compound; space group; functional; n(0); high-frequency dielectric constant ε_∞; index of refraction n for 589 nm light; birefringence Δn at long wavelengths; 589 nm birefringence; direct absorption edge (α = 1 μm⁻¹) [eV]
YMgAlS4; Imma, No. 74; r2SCAN shifted to the HSE06 gap; 2.28; 5.22; 2.40; 0.018; 0.017; 3.16